Calculated properties

Q: What does LDA give for BeZnSnSiAs4 in I-4 (remark: doubtful: it includes the strain energy of another functional's geometry)?
A: The E_form is -0.1 eV per atom.

Q: What does r²SCAN give for Ga3Al2P4As in R3m?
A: The E_form is -0.6 eV per atom.

Task: estimate the PET-OMat-S (machine-learned potential) result for Sm2ZnIn in P4/mmm.
Answer: E_form -0.4 eV per atom

Task: estimate the PBEsol result for In3BP4 in Amm2.
Answer: E_form 0.0 eV per atom

Q: What does r²SCAN give for CaNi2PdZn2 in P-3m1?
A: The E_form is -0.3 eV per atom.

Q: What does PET-OMat-S+D3(BJ) (machine-learned potential) give for GaPS2Se2 in C2?
A: The E_form is -0.4 eV per atom.

Task: estimate the r2SCAN+rVV10 result for SrPbSO6 in P312.
Answer: E_form -1.5 eV per atom

Task: estimate the r²SCAN result for ZnHfO3 in Amm2.
Answer: E_form -2.5 eV per atom

Q: What does HSE06 give for Co3In2Ge in Cmmm?
A: The E_form is 0.3 eV per atom.

Q: What does PBEsol give for V2ZnN in R-3m?
A: The E_form is -0.8 eV per atom.

Q: What does rev-vdW-DF2 give for Nb3Mo2Rh in P4/mmm?
A: The E_form is -0.2 eV per atom.

Task: estimate the PBEsol result for Y4S4TeSe in C2/m.
Answer: E_form -2.0 eV per atom

Q: What does PBEsol+D3(BJ) give for Cu2Ga2SeTe3 in C2 (remark: doubtful: it includes the strain energy of another functional's geometry)?
A: The E_form is -0.2 eV per atom.

Task: estimate the r²SCAN result for HgAlTeI in P3m1.
Answer: E_form -0.5 eV per atom

Q: What does HSE06 give for YAgAl in P-6m2 (remark: doubtful: it includes the strain energy of another functional's geometry)?
A: The E_form is -0.5 eV per atom.

Task: estimate the PBEsol result for Sc4InAl in P-6m2.
Answer: E_form -0.4 eV per atom

Task: estimate the LAK result for Ca2Ga2O5 in Fmmm (remark: doubtful: it includes the strain energy of another functional's geometry).
Answer: E_form -2.7 eV per atom

Q: What does LAK give for Cu2HgPbS4 in I-42m (remark: doubtful: it includes the strain energy of another functional's geometry)?
A: The E_form is -0.3 eV per atom.

Task: estimate the MACE-MPA-0 (machine-learned potential) result for Cr2Fe in Cmcm.
Answer: E_form 0.1 eV per atom

Q: What does r2SCAN+SOC give for Zr2TaRu6Zn3 in Cmmm?
A: The E_form is -0.4 eV per atom.

Q: What does LDA give for Ti2NiPd in P4mm?
A: The E_form is -0.4 eV per atom.

Task: estimate the MACE-MPA-0 (machine-learned potential) result for NiAgZn5 in P4/mmm.
Answer: E_form -0.1 eV per atom

Q: What does HSE06 give for Mg3Sc4Rh in P4/mmm?
A: The E_form is -0.3 eV per atom.

Task: estimate the r2SCAN+SOC result for AgCu2Pt in I-4m2.
Answer: E_form 0.0 eV per atom

Q: What does r2SCAN+SOC give for InHfSb in P4/nmm?
A: The E_form is -0.3 eV per atom.

Q: What does HSE06 give for Zr2Sn in I4/mmm?
A: The E_form is -0.5 eV per atom.

Task: estimate the LDA result for Ba4O3 in P-43m.
Answer: E_form -2.4 eV per atom

Q: What does OFR2 give for CaAu2Ge2 in I4/mmm?
A: The E_form is -0.4 eV per atom.

Q: What does PET-OMAD-S (machine-learned potential) give for HfV2Ga4 in I4/mmm?
A: The E_form is -0.4 eV per atom.

Q: What does LDA give for ordered In0.5Ga0.5S in Pmn2_1?
A: The E_form is -0.6 eV per atom.

Q: What does rSCAN give for Be5Sc in P6/mmm?
A: The E_form is -0.2 eV per atom.

Q: What does r²SCAN give for InGa2AlP4 in P3m1?
A: The E_form is -0.5 eV per atom.